We ran WC on B2 HfNi and found that its electronic DOS in a window of about ±0.2 eV centered on the Fermi energy is 0.890 states/eV per atom and its avg. Fermi velocity v_F is 4.870 10⁵ m/s.
We ran rev-vdW-DF2 on PSe₂Sn₂ (R3̄m, No. 166) and found that its volume per atom is 24.6 A^3/atom.
When Ag₂GePbS₃Se (P2₁, No. 4) is calculated with HSE06 hybrid DFT, the E_f is -0.36 eV/atom.
When Co₃Fe₃MnPt (P4mm, No. 99) (-2% (001) biaxial strain) is calculated with DFT-LDA (remark: not the ground state; doubtful), the total magnetic moment per atom is 0.49 μB per atom.
We ran rev-vdW-DF2 on CrSe₂Te₄W₂ (P3m1, No. 156) and found that its total magnetic moment per atom is 0.23 μB per atom.
We ran TASK on CuN₂P (I4̄2d, No. 122) (+1.6% (100) biaxial strain) and found that its theoretical electronic band gap is 2.41 eV.
We ran GGA-PBEsol on MgO₆SrTaY (F4̄3m, No. 216) and found that its m_h* (harmonic average over directions) is 1.121 mₑ.
When Mo₃Ti₅ (P4/mmm, No. 123) (-1.5% uniaxial deformation along [001]) is calculated with r2SCAN meta-GGA, the electronic DOS in a window of about ±0.2 eV centered on the Fermi energy is 1.488 states/eV per atom, the E_strain is 0.962 meV/atom and the uniaxial stress (tension positive) is -1.515 GPa.